First-principles data

rev-vdW-DF2 predicts that the band of the bend of OH bonded to Si (mixed with the Si-O stretch of OH bonded to Si; motion of the slab's own bonds; 3 modes per cell) at the reacting site after the step O-H* + HfBr4 → O-HfBr3* + HBr on SiO₂(101) (α-cristobalite, 4.9 single silanols/nm²) (1.6 nm² cell) (remark: such values missed their lab check in r2SCAN+rVV10; the product may have lower forms; less sure, as it couples to atoms that were held) has an ω_harm (intensity-weighted mean) of 856 cm-1.